| Crystal | Space group | System | Functional | Remark | Result |
|---|---|---|---|---|---|
| Mg3FeAl9Si5 | P-62m | - | HSE06 hybrid DFT | - | N(E) within ~0.4 eV of EF 0.174 states/eV per atom |
| hexagonal La₄MnOSe₆ | P6₃mc, No. 186 | - | r2SCAN meta-GGA | - | formation energy per atom -2.35 eV per atom |
| orthorhombic Cu₅P₂ | Ibam, No. 72 | (110)-oriented surface, 10.2 Å thick film | HSE06 hybrid DFT | doubtful: it includes the strain energy of another functional's geometry | surface energy γ 0.95 J m⁻² |
| cubic TiNbZn₄ | F4̄3m, No. 216 | - | optB88-vdW | - | N(E) within ~0.4 eV of EF 0.985 states/eV per atom |
| orthorhombic Mn₂Pt₅Zn | Pbam, No. 55 | (100)-oriented surface, 13.6 Å thick film | SOGGA | - | magnetic moment 1.10 μB per atom |
| cubic CdPo | F4̄3m, No. 216 | (110)-oriented surface, 14.2 Å thick film | N12-SX | - | computed bandgap 1.01 eV |
| hexagonal Ca₃SiO₅ | P6₃mc, No. 186 | Al_Si center, 1-in-4 replacement | r2SCAN+SOC | doubtful | substitution energy 1.98 eV |
| rhombohedral Ga₄AlAs₄Sb | R3m, No. 160 | (112̄0)-oriented surface, 4.1 Å thick film | SevenNet-l3i5 (machine-learned potential) | - | surface energy γ 0.45 J m⁻² |
| orthorhombic MgCd₂Hg₂Te₅ | Imm2, No. 44 | - | r2SCAN meta-GGA | - | computed bandgap 0.70 eV |
| rhombohedral Hf₂GaC | R3m, No. 160 | Hf_Ga⁰ center, 28-atom host supercell | r2SCAN meta-GGA | - | N(E) within ~0.4 eV of EF 0.435 states/eV per atom |
| Fr2SnI4 | I4/mmm | (100) surface, 12.3 Å film | SCAN+rVV10 | - | E_vac − E_VBM 4.80 eV |
| tetragonal Mg₂CdZn₂S₅ | I4̄m2, No. 119 | - | HISS | - | computed maximum bandgap in the neighbourhood of the Fermi energy 3.934 eV; computed occupied-unoccupied gap 3.934 eV |
| monoclinic Ba₂Pd₅B₄ | C2/m, No. 12 | Al_B center (9-fold site), 1-in-12 replacement | HSE06 hybrid DFT | - | N(E) within ~0.4 eV of EF 0.240 states/eV per atom |
| Ti2Nb2GaC3 | P63/mmc | - | WC | - | N(E) within ~0.4 eV of EF 0.454 states/eV per atom |
| monoclinic InAl₇N₈ | Pm, No. 6 | V_N⁰ center (site 3 of 8), pure-element reservoirs, 32-atom supercell | DFT-LDA | doubtful: it includes the strain energy of another functional's geometry | formation enthalpy 4.70 eV |
| monoclinic Ga₂SeS | Pm, No. 6 | 2D sheet, thickness of 2 layers | DFT-LDA | - | directionally averaged hole effective mass (harmonic mean) 2.820 mₑ |
| hexagonal Zr₃VC₂ | P6₃/mmc, No. 194 | - | HISS | not the ground state | N(E) within ~0.4 eV of EF 0.356 states/eV per atom; spin polarisation near the Fermi level -12.53 %; highest spin moment of any atom 2.394 μ_B |
| orthorhombic GeSi₇ | Pmn2₁, No. 31 | - | r2SCAN meta-GGA | - | length of lattice vector a 3.868 Å; b-axis lattice constant 15.46 Å; lattice parameter c 5.459 Å |
| hexagonal Sc₂Ni₃Zn | P6₃/mmc, No. 194 | (101̄0)-oriented surface, 8.6 Å thick film | optB88-vdW | - | electron work function 2.94 eV |
| monoclinic Ni₂CuTeS₅ | Cm, No. 8 | - | r2SCAN+D3(BJ) | - | N(E) within ~0.4 eV of EF 0.523 states/eV per atom |
| tetragonal BaPd₂Ag₄ | I4/mmm, No. 139 | - | r2SCAN+SOC | - | N(E) within ~0.4 eV of EF 0.317 states/eV per atom |
| PtPd3Bi8 | R-3 | Ge substituting for Bi (next to 1 Bi and 3 Pd), 1 in 16 | r2SCAN+SOC | doubtful: it includes the strain energy of another functional's geometry | substitution energy 0.44 eV |
| tetragonal WCo₂Pt | I4̄m2, No. 119 | - | HSE06 hybrid DFT | - | computed bandgap 0.00 eV |
| rhombohedral Rb₃NbSe₃Te | R3m, No. 160 | Rbᵢ⁰ center, pure-element reservoirs, 32-atom supercell | PET-OMat-S (machine-learned potential) | - | formation enthalpy -0.10 eV |
| tetragonal YAuBi₂ | P4/mmm, No. 123 | Au_Bi⁰ center, 32-atom host supercell | r2SCAN meta-GGA | - | N(E) within ~0.4 eV of EF 0.424 states/eV per atom |
| cubic Al₄As₃P | Pm3̄m, No. 221 | - | GGA-PBEsol | doubtful | N(E) within ~0.4 eV of EF 0.373 states/eV per atom |
| CuAl₂O₄ spinel | - | - | r2SCAN+D3(BJ) | - | magnetic moment 0.14 μB per atom |
| rhombohedral Sc₄Au₂AgGa | R3̄m, No. 166 | (112̄0)-oriented surface, 7.1 Å thick film | GGA-PBEsol | - | electron work function 3.83 eV |
| rhombohedral Mg₂BeCdS₄ | R3m, No. 160 | In_Cd center (site 1 of 2), 1-in-6 replacement | optB86b-vdW | doubtful: the moment doesn't fit the electron count, so bands are partly filled on this k-mesh | net spin magnetisation per cell 0.778 μ_B; highest spin moment of any atom 0.204 μ_B |
| monoclinic SrGeN₂ | P2₁/c, No. 14 | - | optB88-vdW | doubtful: it includes the strain energy of another functional's geometry | formation energy per atom -0.69 eV per atom |
| tetragonal Cs₂PdH₂ | I4/mmm, No. 139 | - | r2SCAN meta-GGA | - | length of lattice vector a 4.496 Å; lattice parameter c 13.36 Å |
| monoclinic ZnInGeAs₃ | Cm, No. 8 | - | r2SCAN meta-GGA | - | average volume per atom 24.5 Å³/atom |